Computed values

1. intermetallic La$_{3}$Pd$_{4}$Ag$_{2}$ [C2/m, No. 12]: r2SCAN meta-GGA resistivity times mean free path along worst axis 36.3 ×10⁻¹⁶ Ω m²
2. HfRhIn5 [P4/mmm]: r2SCAN meta-GGA states at Fermi level with spin-orbit coupling 0.36 per eV per atom
3. intermetallic Sr$_{5}$RhAg [P2$_{1}$/m, No. 11]: r2SCAN meta-GGA states at the Fermi level per eV per atom of its element (Sr 4d) 0.50, states at the Fermi level per eV per atom of its element (Rh 4d) 0.19, states at the Fermi level per eV per atom of its element (Ag 4d) 0.018
4. intermetallic Sc$_{2}$TiZn [P4/mmm, No. 123]: r2SCAN meta-GGA energy of formation -0.15 eV/atom
5. CsRbK$_{2}$H$_{4}$ (cesium rubidium potassium hydride) [I4/mmm, No. 139]: r2SCAN+rVV10 energy of formation -0.27 eV/atom
6. intermetallic Pt$_{4}$Cu$_{5}$Al [P$\bar{1}$, No. 2]: r2SCAN meta-GGA interband ε2 (3 eV) 11, interband ε2 (5 eV) 5.5
7. MnAu12Zn3 [P-6m2]: r2SCAN meta-GGA states at Fermi level with spin-orbit coupling 0.29 per eV per atom
8. C$_{10}$H$_{9}$ClN$_{2}$O$_{4}$ [Pc, No. 7]: r2SCAN+rVV10 mean Bader basin volume (C) 10.1 Å³, mean Bader basin volume (H) 5.5 Å³, mean Bader basin volume (O) 17.1 Å³, mean Bader basin volume (N) 14.2 Å³, mean Bader basin volume (Cl) 5.5 Å³
9. Ti9Zn2Al [P4/mmm]: r2SCAN meta-GGA interband ε2 (3 eV) 17, interband ε2 (5 eV) 7.4
10. intermetallic MnAgAu$_{2}$ [I$\bar{4}$m2, No. 119]: r2SCAN meta-GGA nearest neighbours (Ag–Au) 2.86 Å, nearest neighbours (Mn–Au) 2.86 Å
11. tetragonal ordered Rb₀.₂K₀.₈I [I4/mmm, No. 139]: r2SCAN+SOC valence spin splitting 0.00 meV, valence spin splitting coefficient α 0.00 eV Å, conduction spin splitting 0.00 meV, conduction spin splitting coefficient α 0.00 eV Å
12. TaNbV2O6 [R3]: HSE06 hybrid DFT computed band gap 1.33 eV
13. TaWSi$_{4}$ (tantalum tungsten silicide) [C2/m, No. 12]: r2SCAN meta-GGA field gradient Vzz (Ta) -11.3 ×10²¹ V/m², field gradient's asymmetry (Ta) 0.90, quadrupole coupling size (Ta) 862 MHz, highest NQR line (Ta) 169 MHz, field gradient Vzz (W) -9.63 ×10²¹ V/m², field gradient's asymmetry (W) 0.87
14. intermetallic CuAg$_{5}$Au$_{2}$ [Pbam, No. 55]: r2SCAN meta-GGA states at the Fermi level 0.27 per eV per atom
15. half-Heusler TiFeSb: r2SCAN meta-GGA net moment 0.33 μB/atom
16. Sc5MgRh6 [Immm]: r2SCAN meta-GGA width of hyperbolic range 0.00 eV, mean interband ε2 from 800 to 2500 nm 43
17. intermetallic YPdIn$_{4}$ [Cmcm, No. 63]: r2SCAN meta-GGA mean Bader basin volume (Y) 18.2 Å³, mean Bader basin volume (Pd) 22.0 Å³, mean Bader basin volume (In) 24.4 Å³
18. Fr$_{2}$RbMoF$_{6}$ (francium rubidium molybdenum fluoride) [Fm$\bar{3}$m, No. 225]: r2SCAN+U sizes of spin moments (with spin-orbit coupling, Mo) 1.75 μB, net spin moment (with spin-orbit coupling) 3.00 μB per formula unit
19. intermetallic Au$_{8}$Zn$_{3}$ [C2/m, No. 12]: r2SCAN meta-GGA computed band gap with spin-orbit coupling 0.00 eV
20. C$_{8}$H$_{15}$F$_{6}$N$_{2}$P [P2$_{1}$/m, No. 11]: r2SCAN+rVV10 shifted to the HSE06 gap refractive index at 589 nm (along b) 1.46, refractive index at 589 nm (at 34° from a) 1.56, refractive index at 589 nm (at 19° from c) 1.60
21. GaCrV$_{2}$O$_{6}$ (gallium chromium vanadium oxide) [R3, No. 146]: r2SCAN+U volume 9.9 Å³/atom
22. RbNa$_{2}$GaO$_{3}$ (rubidium sodium gallium oxide) [Cmcm, No. 63]: r2SCAN meta-GGA electron density of states mass 0.37 m_e, effective density of conduction states at 300 K 5.6e+18 per cm³, distance to the next conduction band 3.03 eV, hole mass 6.0 m_e, hole density of states mass 5.7 m_e, effective density of valence states at 300 K 3.4e+20 per cm³
23. CsHoSnCl$_{6}$ (cesium holmium tin chloride) [P312, No. 149]: r2SCAN+rVV10 nearest neighbours (Ho–Cl) 2.63 Å, nearest neighbours (Sn–Cl) 2.83 Å, nearest neighbours (Cs–Cl) 3.43 Å
24. intermetallic TiTaCo [Fmmm, No. 69]: r2SCAN meta-GGA hydrostatic bulk modulus 181 GPa